Calculated properties

When a thin (100)-oriented layer of SnInAu2 (approximately 8 Å in thickness, {11-20}-oriented in the parent hexagonal frame, silver in place of the outermost indium) is calculated with BEEF-vdW, the work function is 4.6 eV.

When a (100)-oriented surface of MoTi3C4 (No. 139) (8.6 Å thin film) is calculated with r²SCAN, the density of states within about 0.2 eV of the Fermi level is 0.224 states/eV per atom.

When silicon incorporated on the carbon sublattice in Sc4C2SSe (No. 187) (1/8 substitution) is calculated with r²SCAN, the lattice constant a is 3.524 Å, the lattice constant c is 12.19 Å, the mean distance from the doped site to its 6 nearest neighbours is 2.531 Å and the change in volume per atom is 3.343 %.

We ran SOGGA on a (001)-oriented surface of SnNiLaSi (No. 63) (4.3 Å thin film) and found that its work function is 4.0 eV.